First-principles data

| Compound | Theory | Remark | Result |
|---|---|---|---|
| a single Mo adatom on Mo(110) with Mn in a quarter of its top layer | r2SCAN+rVV10 | not checked against measurements; the added element's arrangement is assumed | hopping diffusion barrier in the easiest direction 0.399 eV; barrier for exchange with a surface atom 2.112 eV |
| individual Ru atom on the (0001) surface of Re | DFT-PBEsol | the same calculation in r2SCAN+rVV10 missed its lab check on barriers | hopping diffusion barrier in the easiest direction 0.562 eV |
| a single Co adatom on one layer of pseudomorphic Ru on Ta(110) | RPBE | not checked against measurements; it's partly embedded in the top layer; functionals disagree on its spin; the clean slab's structure differs between functionals; the added element's arrangement is assumed | hopping diffusion barrier in the easiest direction 0.515 eV |
| single Pt adatom on a pseudomorphic Pt monolayer on W(110) | DFT-PBEsol | not checked against measurements; the added element's arrangement is assumed | hopping diffusion barrier in the easiest direction 0.445 eV |
| individual Ir atom on the (111) surface of Al | RPBE | the same calculation in r2SCAN+rVV10 missed its lab check on barriers; the adatom is metastable, as it's lower once it enters or rearranges the surface | hopping diffusion barrier in the easiest direction 0.186 eV; barrier for exchange with a surface atom 0.226 eV |
| a single Cu adatom on fcc Co(111) | r2SCAN+rVV10 | this method missed its lab check on barriers | hopping diffusion barrier in the easiest direction 0.058 eV |
| a single Zr adatom on monolayer MoS2 | HSE06//r2SCAN+rVV10 | the same calculation in r2SCAN+rVV10 missed its lab check on barriers; the adatom is metastable, as it's lower once it enters or rearranges the surface; it may sink or react before it hops; assumes that the spin changes freely along the path | hopping diffusion barrier in the easiest direction 0.663 eV |
| single adsorbed tungsten atom on (0001)-oriented ruthenium strained 1.5% in biaxial tension | r2SCAN+rVV10 | not checked against measurements | hopping diffusion barrier in the easiest direction 0.631 eV |
| one adsorbed Co atom on the bare (100) surface of MgO | DFT-PBEsol | the same calculation in r2SCAN+rVV10 missed its lab check on barriers | hopping diffusion barrier in the easiest direction 0.546 eV |
| Cu adatom (single) on Cu(111), top layer Cu_3Si in composition | DFT-PBEsol | not checked against measurements; the added element's arrangement is assumed | hopping diffusion barrier in the easiest direction 0.227 eV |
| single C adatom on a clean TiN(111) slab terminated by Ti | RPBE | the same calculation in r2SCAN+rVV10 missed its lab check on barriers; the program warned about an electronic state; the slab's magnetism may be an artefact | hopping diffusion barrier in the easiest direction 0.923 eV |
| one Cr adatom on Si(111):H (one H on each surface Si) | rev-vdW-DF2 | the same calculation in r2SCAN+rVV10 missed its lab check on barriers | hopping diffusion barrier in the easiest direction 0.210 eV |